DFT results

At the rev-vdW-DF2//r2SCAN+rVV10 level, the reaction Si-H* + Hf(NEtMe)4 → Si-Hf(NEtMe)3* + HNEtMe (ligand exchange on a hydrogen-ended surface) on Si(100)-(2×1), with one H on each dimer atom (1.18 nm² cell) (remark: not checked against measurements) shows an adsorption energy prior to reaction, negative for binding of -0.78 eV, a ΔE_rxn from the separated reactants to the separated products of -0.03 eV, an energy of the separated products relative to the separated reactants, at the best site found of -0.29 eV, a reaction energy from separated reactants to adsorbed products, before desorption of -0.30 eV and a desorption energy of the gas-phase product of 0.27 eV. According to r2SCAN, an O atom (bonded to 2 In and 2 Ga; 3.32 Å from the defect) at interstitial H (charge +1; as a hydroxyl; nearest metals Ga at 2.4 Å, In at 2.7 Å, In at 2.8 Å, Ga at 3.1 Å and Ga at 3.3 Å) in amorphous In-Ga oxide (In:Ga = 1:1) (remark: such values missed their lab check; a learned potential made the glass) has a ¹⁷O NMR quadrupolar coupling parameter C_Q of -3.30 MHz and a η_Q of 0.36. At the transition-state theory on rev-vdW-DF2//r2SCAN+rVV10 level, MoF6 adsorbed on a full inhibitor layer of bis(dimethylamino)dimethylsilane (bound by SiMe2(NMe2)2 + H* → SiC4H12N* + C2H7N; 1.8 per nm²), less one molecule per cell, on non-crystalline Al2O3 with 7.2 surface OH groups per square nanometer (10 Pa gas pressure, 1.11 nm² cell) (remark: not checked against measurements; one patch of a glass that a learned potential made; the slab has a lower form; with estimated vibrations) shows a log10 of the equilibrium fractional coverage by the intact molecule at 400 °C, ignoring reactions of -7.9. At the r2SCAN+rVV10 level, AlMe2(OiPr) adsorbed on amorphous InGaZnO4 with 6.9 OH per nm² (intact molecule, surface coverage 0.86 nm^-2) (remark: one small patch, and a learned potential made the glass; the surface is metastable, as it has a lower form; a bond of the surface opens) shows an E_def(surface) of 1.91 eV, a deformation energy of the adsorbate of 1.35 eV, an interaction energy of the deformed adsorbate and surface of -6.23 eV and a change in nonlocal dispersion energy on adsorption of -0.52 eV. At the r2SCAN+rVV10 level, the N-on-O substitutional defect at a head-to-tail 90° domain wall parallel to (011) in polar o-phase (Pca21) Hf0.5Zr0.5O2 (a twin that exchanges b and c, by the operation (a,c,b), cations ordered in planes that alternate along a, charge -1, defect at (0.25, 0.75, 0.75) of the non-polar parent's cell, 3-fold O site, one defect per 75 Å² of wall, wall moving with oxygen staying in its cation tetrahedron) (remark: not checked against measurements; the periodic cell distorts the wall's potential step; the wall slides freely from some places; uncorrected for its images' field, which can attract the wall) shows an overall migration barrier of the domain wall past the defect in the easier direction of 0.178 eV and an overall migration barrier of the domain wall past the defect in the harder direction of 0.210 eV. According to ωB97M-V//PBE0-D3(BJ), the gas-phase reaction VBr → V + Br (remark: a ground state's spin is unsure) has an enthalpy of bond dissociation at 298 K of 350.8 kJ mol⁻¹, a Gibbs energy change on reaction at 298 K and 1 bar of 324 kJ mol⁻¹, a Gibbs energy change on reaction at 500 K and 1 bar of 305 kJ mol⁻¹ and a Gibbs energy change on reaction at 700 K and 1 bar of 285 kJ mol⁻¹. According to transition-state theory on r2SCAN+rVV10, one H2O molecule in hydrogenated amorphous silicon carbide (SiC:H) with 42% H (modelled as Si40C44H60) (at one cell's bottleneck, centred 1.56 Å from the nearest atom of the undisturbed glass, closest contact H to H 1.37 Å) (remark: not checked against measurements; the glass is a bond-switching model; uncertain by an order of magnitude or more; a real film may be far more permeable) has a log10 P at 200 °C for that cell (dilute-gas permeability P in mol/(m·s·Pa)) of -29.3 and a log10 P at 400 °C for that cell (dilute-gas permeability P in mol/(m·s·Pa)) of -25.1. According to r2SCAN, N on O's site in α-quartz SiO2 (P3221) (in its lowest form at each charge) (remark: the supercell may bias an open shell's anisotropy; not checked against measurements) has a lowest principal elastic dipole moment at charge +1 and E_F = E_v (positive sign: defect expands the lattice) of -0.7 eV, a middle principal elastic dipole moment at charge +1, Fermi level at VBM (sign convention: positive expands the crystal) of 1.5 eV and a P_1 in the +1 charge state for E_F = E_v (elastic dipole principal values ordered P_1 ≥ P_2 ≥ P_3, positive for dilatation of the crystal) of 1.9 eV. According to r2SCAN, a Ga atom (bonded to 4 O; 3.06 Å from the defect) at an O vacancy holding two H (charge 0; as two H on metals; the missing O was bonded to 2 In and 1 Ga; nearest metals In at 1.8 Å, Ga at 1.8 Å, In at 2.3 Å, Ga at 3.1 Å and Ga at 3.2 Å) in amorphous In-Ga-Zn oxide (In:Ga:Zn = 1:3:2) (remark: not checked against measurements; a learned potential made the glass; with the core hole its sign may differ) has an initial-state Ga 1s core-level shift (CLS) from the mean Ga binding energy in the defect-free film of 0.05 eV and a Ga 1s binding energy shift without final-state effects, relative to the same atom in the absence of the defect of -0.04 eV. At the transition-state theory on rev-vdW-DF2//r2SCAN+rVV10 level, the reaction [C2H3O2]* + Ru(tmm)(CO)3 → [C2H3O2]Ru(tmm)(CO)2* + CO (Ru(tmm)(CO)3 = tricarbonyl(trimethylenemethane)ruthenium) at a full inhibitor layer of acetic acid (bound by AcOH + NH2* → C2H3O2* + NH3; 4.3 per nm²), less one molecule per cell, on amorphous Si3N4 surface with 4.3 NH2 nm⁻² and 4.3 NH nm⁻² (10 Pa gas pressure, 1.16 nm² cell) (remark: not checked against measurements; an unconfirmed saddle; its edge-sharing tetrahedra may be unusually reactive; one patch of a glass that a learned potential made; the slab has a lower form; with estimated vibrations) shows a lg(k/s⁻¹) for the reaction starting from the adsorbed state, 250 °C of -2.6. At the ωB97M-V//PBE0-D3(BJ) level, the gas-phase reaction Ti(OMe)4 → Ti(OMe)3 + OMe (remark: not checked against measurements; unsure, as CCSD(T) disagrees) shows an enthalpy of bond dissociation at 298 K of 370.1 kJ mol⁻¹, a Gibbs energy change on reaction at 298 K and 1 bar of 310 kJ mol⁻¹, a Gibbs energy change on reaction at 500 K and 1 bar of 267 kJ mol⁻¹ and a Gibbs energy change on reaction at 700 K and 1 bar of 224 kJ mol⁻¹. According to r2SCAN+rVV10, (Al, Sc)-codoped Pbcn HfO2 with 3.12% Al and 3.12% Sc on the cation sublattice and 1.56% compensating vacancies on the O sublattice (fully relaxed Hf30AlScO63 supercell, one special quasi-random structure) has a mean atomic charge of Al from Bader analysis of 2.58 e, a mean atomic charge of Hf from Bader analysis of 2.73 e, a mean atomic charge of Sc from Bader analysis of 2.14 e and a mean atomic charge of O from Bader analysis of -1.38 e. At the scalar-relativistic r2SCAN level, the copper–silver neutral-atom pair in isolation (lowest-energy state found, separate α and β spatial orbitals) shows a S² expectation value at an internuclear distance of 2.2 Å of 0.00. At the PBE0-D3(BJ)//ωB97X-D3(BJ) level, the gas-phase electron-impact dissociative ionization OsOF4 + e⁻ → F⁺ + OsOF3 + 2e⁻ (remark: not checked against measurements) shows a thermodynamic threshold energy at 0 K of 21.08 eV. According to optB88-vdW//rev-vdW-DF2, SiICH2CHCH2(ads) on NiSi(111) with Ni/Si termination (remark: the same calculation in rev-vdW-DF2 missed its lab check; the surface itself rearranges) has a ΔE_form (ref. CH4(g), SiH4(g), HI(g), H2(g)) of -0.04 eV. At the optB88-vdW//rev-vdW-DF2 level, the elementary step SiH2Cl2* → SiHCl2* + H* over Co/Si-terminated CoSi(100) with 20.5 Co adatoms per nm² (slab area 1.17 × 10⁻¹⁴ cm² per cell) (remark: the same calculation in rev-vdW-DF2 missed its lab check on clean surfaces' barriers; an adsorbed state may be short-lived; the saddle is mainly another motion than the bond's breaking; further bonds break past the saddle) shows an E_a,rev (from separately adsorbed products) of 2.02 eV.